First-principles data

AgLiC2 (P-6m2), biaxially strained by +1.5% in the (0001) plane by HSE06 → calculated band-gap energy 2.56 eV